GaGe2Sb (space group No. 122); r2SCAN+rVV10; density 5.44 g/cm³; energy above competing phases 111 meV/atom; cohesive energy 3.48 eV/atom
Hf3Fe2Si3 (space group Cmcm); r2SCAN; density 9.86 g/cm³; energy above competing phases 26 meV/atom; cohesive energy 6.00 eV/atom; states at Fermi level 0.42 per eV per atom
(101) TiNiSi-type ScRuSi surface; r2SCAN; work function 3.49 eV
Na2Zn2O3 (space group P43212), (110) surface; r2SCAN; surface energy 0.78 J/m²
ScNiP (space group No. 62); r2SCAN; volume 13.8 Å³ per atom
Cd5Te4Se (space group R3m); r2SCAN+rVV10; formation energy -0.55 eV per atom
CdI2-type magnesium iodide; AFQMC on cohesion (against r2SCAN+rVV10); correction by AFQMC to the cohesive energy -0.06 eV per atom
Th3MgC (space group No. 221); the RPA on the bulk modulus (on r2SCAN's orbitals); bulk modulus by the RPA 84.8 GPa